Computed values

When a chlorine-on-carbon substitution adjacent to a vanadium-on-silicon substitution in 4H-SiC (4H polytype, charge +3, spin 1/2, on the quasi-cubic site of C and the quasi-cubic site of Si, about Cs symmetry, nucleus: C with 4 Si at 1.94 to 2.01 Å and 1 V at 2.22 Å, 2.22 Å from the atom with the most spin) is calculated with DD-PBE0 on HSE06 geometries, the isotropic ¹³C hyperfine coupling a is -4.65 MHz, the axial ¹³C hyperfine coupling b (A∥ = a + 2b) is 2.59 MHz and the net spin on the atom (in its Voronoi cell) is 0.020 electrons.